Computed values

At the hybrid DFT (HSE06) level, the (100) surface of HfB (Cmcm) (10.5 Å film) shows a WF of 3.7 eV. At the DFT-PBEsol level, the (010) surface of SrY2Ni4Ga2 (C2/m) (6.1 Å film) shows a WF of 3.4 eV. At the r2SCAN+SOC level, the (110) surface of SrLaAu3 (Cmcm) (7.9 Å film) shows a WF of 2.8 eV. At the rev-vdW-DF2 level, the (11-20) face of MoRuGe (P-6m2) (t_film = 6.3 Å) shows a WF of 4.8 eV. According to r2SCAN+SOC, the (100) face of WPt3 (Pmmn) (t_film = 6.8 Å) has a WF of 5.3 eV. According to hybrid DFT (HSE06), the (100) face of Y2Sc2Ge2N (I4/mmm) (t_film = 8.5 Å) has a WF of 3.1 eV. At the r2SCAN+rVV10 level, the (110) face of Sc5CoAg4 (P4/mmm) (t_film = 6.9 Å) shows a WF of 3.6 eV. According to DFT (LDA), the (100) face of SrCo2Ga2 (I4/mmm) (t_film = 8.3 Å) has a WF of 4.0 eV. According to DFT (r2SCAN), the (11-20) face of Ir2PdNi (R-3m) (t_film = 8.1 Å) has a WF of 4.8 eV. At the DFT-PBEsol level, the (11-20) surface of CoPdNi2 (R3m) (5.1 Å film) shows a WF of 4.7 eV. According to vdW-DF-cx, the (100) face of TiSiSb (P4/nmm) (t_film = 9.0 Å) has a WF of 4.1 eV. At the r2SCAN+SOC level, the (110) face of La3Pd (Cmcm) (t_film = 7.3 Å) shows a WF of 2.8 eV. According to DFT-PBEsol, the (11-20) face of Pd3Ni4 (R3m) (t_film = 6.6 Å) has a WF of 4.7 eV. According to DFT-PBEsol, the (11-20) surface of SmTlS2 (R-3m) (6.1 Å film) has a WF of 4.0 eV. At the DFT (r2SCAN) level, the (0001) surface of Ga3Bi (P63/mmc) (9.2 Å film) shows a WF of 4.2 eV. According to DFT-PBEsol, the (110) face of Mg2Ga2Al3 (C2/m) (t_film = 11.2 Å) has a WF of 3.7 eV. At the hybrid DFT (HSE06) level, the (11-20) face of Hf2ZrTiN4 (R-3m) (t_film = 6.3 Å) shows a WF of 3.1 eV. According to r2SCAN+D3(BJ), a nanosheet of ordered MoSe1.5Te0.5 (Pm) (N = 3 layers) (remark: doubtful) has a WF of 5.4 eV. According to DFT-PBEsol, the (11-20) face of HfAuAl (P63/mmc) (t_film = 4.4 Å) has a WF of 4.6 eV. At the DFT (r2SCAN) level, the (100) face of LaRuSn3 (I4mm) (t_film = 9.5 Å) shows a WF of 4.2 eV. At the DFT (LDA) level, the (110) face of V5Cr4 (I4/mmm) (t_film = 6.1 Å) shows a WF of 5.1 eV. According to SCAN+rVV10, a sheet of Ta2Te3 (P21/m) (2 layers) has a WF of 4.5 eV. At the DFT-PBEsol level, a (11-20)-oriented film of Pt2ZnGe2 (around 9 Å in thickness, indices relative to the ordered structure's axes, outermost Pt exchanged for Ni) shows a WF of 4.5 eV. At the mBEEF level, the (100) face of SrMgAu5 (I-4m2) (t_film = 7.1 Å) shows a WF of 4.5 eV.